DFT results

first transition state in the aqueous cleavage of the Si-B bond of SiH2(OH)-BH3⁻ (a cluster model of boron-doped silicon) by F⁻ with NH4⁺, 3 further explicit waters, etchant at 1 mol/L, its parts already together, direct path with no adduct; at this point: 2 H transfers
functional: ωB97M-V/SMD//B3LYP-D4
Wiberg bond index (WBI) for the Si-B bond to the departing group: 0.96
charge of the central Si in Knizia's intrinsic atomic orbital scheme: 0.99 e
IAO atomic charge on the departing B atom: -0.59 e